DFT results

PBEsol+SOC gives GdSi [Pnma] an electronic DOS in a window of about ±0.2 eV centered on the Fermi energy of 0.719 states/eV per atom, a maximum local spin moment of 6.837 μ_B and a largest magnitude of the atomic orbital moment μ_L of 0.023 μ_B. DFT (PBEsol) predicts that orthorhombic Y6Rh5Pd [#65] has an electronic DOS in a window of about ±0.4 eV centered on the Fermi energy of 0.497 states/eV per atom, a Voigt–Reuss–Hill shear modulus of 35.21 GPa, a Young's modulus (Voigt–Reuss–Hill average) of 96.04 GPa, an isotropic Poisson ratio (VRH) of 0.364, a longitudinal wave velocity of the polycrystalline aggregate of 4.491 km s⁻¹ and a shear sound speed (polycrystalline) of 2.077 km s⁻¹. PET-OMat-S (machine-learned potential) predicts that hexagonal TaNiCu [#187] has an elastic stiffness coefficient c44 of 45.06 GPa, an isotropic Poisson ratio (VRH) of 0.325, a longitudinal wave velocity of the polycrystalline aggregate of 4.807 km s⁻¹, a shear sound speed (polycrystalline) of 2.450 km s⁻¹ and a Debye temperature from elastic constants of 344.0 K. DFT (PBEsol) gives tantalum substituting for yttrium (Ta(Y)) in tetragonal YPt2Cu [#139] (site fraction 1/8) an electronic DOS in a window of about ±0.4 eV centered on the Fermi energy of 0.353 states/eV per atom. r2SCAN+D3(BJ) gives rhombohedral Sb4SeTe5 [#160] a calculated width of the largest electronic gap close to E_F of 0.296 eV and a calculated ε(lowest unoccupied) − ε(highest occupied) of 0.296 eV. hybrid DFT (HSE06) gives tetragonal K2IClF2 [#107] a calculated band gap of 2.8 eV. DFT (PBEsol) gives rhombohedral Hf2AsP [#166] an electronic DOS in a window of about ±0.2 eV centered on the Fermi energy of 0.394 states/eV per atom, a mean Fermi velocity ⟨v_F⟩ of 5.764 10⁵ m/s, a Voigt–Reuss–Hill shear modulus of 76.14 GPa, a Young's modulus (Voigt–Reuss–Hill average) of 193.8 GPa, an elastic stiffness coefficient c11 of 235.1 GPa and an elastic stiffness coefficient c12 of 77.25 GPa. DFT (LDA) predicts that Ca2PN3 [Cmce] has a calculated lowest direct band-gap energy E_dir of 2.543 eV. DFT (PBEsol) gives the (010) surface of In3Al2P4As [Imm2] (6.1 Å film) an avg. NN distance r_NN of 2.452 Å, a film thickness t from the outermost nuclear positions of 4.624 Å and a shortest interatomic distance of 2.358 Å. hybrid DFT (HSE06) predicts that monoclinic In3GaAl2As6 [#8] has a calculated width of the largest electronic gap close to E_F of 1.155 eV and a calculated ε(lowest unoccupied) − ε(highest occupied) of 1.155 eV. OFR2 gives tetragonal CaMg2Cu2 [#139] (remark: doubtful: it includes the strain energy of another functional's geometry) a formation enthalpy of -0.1 eV per atom. DFT (PBEsol) gives a neutral Cr vacancy (site 1 of 2) in Ba2SrCr2O8 [R3m] (26-atom cell, from the pure elements) a defect formation energy of 11.1 eV. DFT (r2SCAN) predicts that Ag substituting for Li (site 1 of 3) in Li3NpO4 [Fmmm] (1 in 12) has a total spin magnetic moment of the cell of 8 μ_B and a maximum local spin moment of 1.824 μ_B. DFT (LDA) predicts that Mn substituting for Ru in CaRuRhC2 [I-4m2] (1 in 5) has an electronic DOS in a window of about ±0.4 eV centered on the Fermi energy of 0.373 states/eV per atom. DFT (r2SCAN) predicts that Fe substituting for Pt in A15 V3Pt [Pm-3n] (1 in 8) has a substitutional energy of 1.5 eV. vdW-DF3-opt1 gives the (11-20) surface plane of rhombohedral MgB [#166] (6.2 Å slab) a vacuum work function of 4.2 eV.